Simulation summary

r2SCAN+rVV10 gives the band of the antisymmetric deformation of CH3 bonded to C (mixed with the antisymmetric deformation of CH3 bonded to N; 3 modes per cell) at the reacting site before the step N-Hf(NH2)(NEtMe)2* + NH3 → N-Hf(NH2)2(NEtMe)* + HNEtMe (earlier: Hf(NEtMe)4 binds at N-H and loses NEtMe as HNEtMe, then NH3 replaces the grafted group's NEtMe with NH2, releasing HNEtMe) on β-Si3N4(0001) with 6.0 NH2 and 6.0 NH per nm² (1.5 nm² cell) (remark: such values missed their lab check in r2SCAN+rVV10) a harmonic vibrational frequency of the band's lowest mode of 1468 cm^-1 and a harmonic frequency ω of the band's highest-frequency mode of 1486 cm^-1.